formula & space group & case & theory & remark & result \\
\hline
half-Heusler YNiSb & - & -1.6% equibiaxial strain in (001) & SCAN & - & strain-induced change in total energy 8.707 meV/atom; mean in-plane stress σ∥ (positive = tensile) -4.151 GPa \\
Rb2PdH6 & #225 & +1% equibiaxial strain in (001) & LDA+SOC & - & strain-induced change in total energy 0.277 meV/atom; mean in-plane stress σ∥ (positive = tensile) 0.280 GPa \\
UMo6S8 & #148 & +2% equibiaxial strain in (10-10) & PET-OMat-S (machine-learned potential) & - & strain-induced change in total energy 8.328 meV/atom; mean in-plane stress σ∥ (positive = tensile) 3.483 GPa \\
Nb2NiAl3 & #194 & +1.2% equibiaxial strain in (10-10) & MACE-MPA-0 (machine-learned potential) & - & strain-induced change in total energy 4.278 meV/atom; mean in-plane stress σ∥ (positive = tensile) 3.680 GPa \\
V3W5 & Im-3m & -1.2% uniaxial strain along [111] & r2SCAN & doubtful & strain-induced change in total energy 1.947 meV/atom \\
wurtzite InSb & - & [11-20]–[0001] shear strain: +1.12% & r2SCAN & - & strain-induced change in total energy 0.222 meV/atom; shear stress component 0.186 GPa \\
SnPb4S2Te3 & #107 & +1.6% biaxial strain in (001), no Poisson relaxation & PET-OMAD-S (machine-learned potential) & - & strain-induced change in total energy 5.669 meV/atom; mean in-plane stress σ∥ (positive = tensile) 1.802 GPa \\
KTlCl4 & #88 & +4.5% biaxial strain in (100), no Poisson relaxation & PET-MAD-S 1.6 (machine-learned potential) & - & strain-induced change in total energy 9.773 meV/atom; mean in-plane stress σ∥ (positive = tensile) 0.987 GPa \\
C4H5BrClN3 & #2 & +4.5% equibiaxial strain in (001) & r2SCAN+D3(BJ) & - & strain-induced change in total energy 2.301 meV/atom; mean in-plane stress σ∥ (positive = tensile) 0.561 GPa \\
Hf5Ga2C3 & #166 & +1.6% biaxial strain in (10-10), no Poisson relaxation & MACE-MPA-0 (machine-learned potential) & - & strain-induced change in total energy 7.623 meV/atom; mean in-plane stress σ∥ (positive = tensile) 4.701 GPa \\
LaZn3Al & #107 & +0.8% axial strain in the [110] direction & PET-OMat-S (machine-learned potential) & - & strain-induced change in total energy 0.309 meV/atom; uniaxial stress (tension positive) 0.601 GPa \\
L12 TiPd3 & - & -2.4% equibiaxial strain in (111) & optB88-vdW & - & strain-induced change in total energy 21.67 meV/atom; mean in-plane stress σ∥ (positive = tensile) -10.22 GPa \\